Computed values

- Al4 As3 P1 (space group Pmm2): GFN1-xTB (tight binding) volume 22 Å3/atom
- Al2 In1 N4 Y1(112̄0) surface (space group P3m1), film thickness 6.8 Å: PBE mean distance to the closest neighbouring atom 1.930 Å, slab thickness between the outermost nuclei 5.632 Å, shortest interatomic distance 1.808 Å
- Al1 Pd1 Zn1(110) surface (space group F4̄3m), film thickness 8.3 Å: PBE workfunction 4.1 eV
- C1 Ge2 Si1 (space group R3m): r2SCAN electronic density of states near the Fermi level (within about 0.4 eV) 0.111 states/eV per atom
- Cu1 Na1 O2(010) surface (space group C2/m), film thickness 8.3 Å: WC EA 3.5 eV
- 3C-Ag(111) surface, film thickness 21.5 Å: PBE mean distance to the closest neighbouring atom 2.920 Å, slab thickness between the outermost nuclei 19.06 Å, shortest interatomic distance 2.915 Å
- Al1 Na3 P2 (space group C2/c), Naᵢ[0] defect, vs. pure elements, 24 atoms/cell: optB86b-vdW (remark: doubtful: it includes the strain energy of another functional's geometry) formation enthalpy 1.1 eV
- Ga2 In1 O6 Sc1(101̄0) surface (space group P3̄m1), film thickness 11.5 Å: PBEsol surface formation energy 1.0 J/m^2